Simulation summary

| formula | space group | case | lab value | method | remark | result |
|---|---|---|---|---|---|---|
| Ca10CuAg | I4/mmm | - | - | GGA-PBEsol | without LO-TO splitting | top zone-centre optical mode 186 1/cm |
| Ta8Al | I4/mmm, tetragonal | - | - | AM05 | - | density of states within about 0.2 eV of the Fermi energy 1.046 states/eV per atom |
| Cd2InPN4 | Pmn21, orthorhombic | - | - | HSE06 hybrid DFT | doubtful: it includes the strain energy of another functional's geometry | formation energy from the elements -0.08 eV per atom |
| Na2Cd2F4BrCl | I4mm | - | - | r²SCAN+D4 | doubtful | mh* (harmonic average over directions) 2.161 mₑ |
| CaGa2O4 | Cmcm, orthorhombic | - | - | GGA-PBEsol | without LO-TO splitting | top zone-centre optical mode 682 1/cm |
| Hf2VRu | P4/mmm | - | - | PBEsol+SOC | not the ground state | magnetization M 0.31 μB per atom |
| Mg4SSe3 | Amm2 | - | - | LDA+SOC | - | average volume per atom 24.4 Å3/atom |
| ScAgSiSn | Pmmm | - | - | HSE06 hybrid DFT | - | transverse acoustic velocity vT in polycrystalline form 2.138 km s⁻¹; elastic Debye temperature θD 267.1 K |
| W2IrRh | Pmm2, orthorhombic | - | - | HSE06 hybrid DFT | without LO-TO splitting | top zone-centre optical mode 214 1/cm |
| MgTi5 | P-6m2 | at 15 GPa | - | HSE06 hybrid DFT | - | calculated electronic band gap 0.00 eV |
| rhombohedral Bi2Te3 | R-3m, rhombohedral | - | band gap = 0.13 eV (trigonal) | r²SCAN+rVV10 | - | calculated electronic band gap 0.67 eV |
| Cd2Ge2AsP2Sb | C2, monoclinic | - | - | B3LYP+SOC | - | calculated direct band gap 0.645 eV |
| Rb2HOBr | P21/m, monoclinic | -1% [001] uniaxial strain | - | r2SCAN meta-GGA | - | lowest zone-center optical phonon frequency (negative if imaginary) 37.64 1/cm; mean high-frequency relative permittivity 2.416; mean long-wavelength refractive index 1.554 |
| In3GaTeSe2S | Cm, monoclinic | - | - | DFT-LDA | doubtful: it includes the strain energy of another functional's geometry | E_mix (ref. In4TeSe2S and Ga4TeSe2S, both Cm) 24.32 meV atom⁻¹ |
| Co5Al | Cmmm, orthorhombic | - | - | GGA-PBEsol | - | lowest zone-center optical phonon frequency (negative if imaginary) 154.8 1/cm |
| InAl2Ga2As5 | Imm2, orthorhombic | - | - | PET-MAD-S 1.6 (machine-learned potential) | - | modulus of rigidity (Hill average) 36.81 GPa; Hill-averaged Young's modulus 92.65 GPa; largest normal-mode wavenumber at the simulation cell's Brillouin-zone center 354.2 1/cm; Hill-averaged Poisson ratio 0.259; calculated Vickers hardness (empirical relation) 5.558 GPa; longitudinal wave velocity of the polycrystalline aggregate 4.879 km s⁻¹ |
| RbKNa4H6 | C2/m, monoclinic | - | - | r2SCAN meta-GGA | - | calculated electronic band gap 3.51 eV |
| TaV2SiC4 | P3m1, trigonal | - | - | HSE06 hybrid DFT | - | formation energy from the elements 0.01 eV per atom |
| TiPdPb | F-43m, cubic | - | - | PET-OMAD-S (machine-learned potential) | - | formation energy from the elements -0.33 eV per atom |
| CdTi4SnC2 | P-6m2 | - | - | r²SCAN+rVV10 | - | average volume per atom 14.8 Å3/atom |
| LiAgGa2S4 | I-4, tetragonal | - | - | MACE-MPA-0 (machine-learned potential) | - | average volume per atom 21.4 Å3/atom |
| TaB2F8 | C2/m, monoclinic | - | - | rev-vdW-DF2 | - | calculated electronic band gap 0.00 eV |
| Ba2Ag6SnPb | Amm2, orthorhombic | - | - | GGA-PBEsol | - | average volume per atom 25.4 Å3/atom |
| TaSbO5 | P4/nmm, tetragonal | - | - | MACE-MPA-0 (machine-learned potential) | - | formation energy from the elements -2.12 eV per atom |
| Ta2Nb2AsSb3 | Pmm2 | - | - | HSE06 hybrid DFT | - | density of states within about 0.2 eV of the Fermi energy 0.163 states/eV per atom |
| BaMoBiO6 | P312, trigonal | keeping the BaMoSbO6 lattice | - | HSE06 hybrid DFT | - | calculated electronic band gap 0.00 eV |
| Zr2N2S | I4/mmm, tetragonal | - | - | r2SCAN meta-GGA | - | unit-cell edge length a 4.000 angstrom; c lattice constant 12.87 angstrom; density ρ 3.912 g/cm³; mean distance to the closest neighbouring atom 2.207 angstrom |
| Cs2AuF | R-3m, rhombohedral | - | - | r²SCAN-L | - | mh* (harmonic average over directions) 2.673 mₑ |
| Ba2GeO4 | I4/mmm | on the lattice of Ba2SnO4 | - | r2SCAN meta-GGA | - | calculated direct band gap 2.974 eV |
| 3R-AgGaO2 | - | under biaxial strain of -3% in the (0001) plane | unstrained AgGaO2 (β, cristobalite structure, Pna21): band gap = 2.18 eV | HSE06 hybrid DFT | - | calculated direct band gap 3.331 eV |
| Sr3InO | Pm-3m, cubic | - | - | GGA-PBEsol | - | average volume per atom 27.2 Å3/atom |
| Sr2SI2 | P-3m1, trigonal | - | - | DFT-LDA | - | formation energy from the elements -2.14 eV per atom |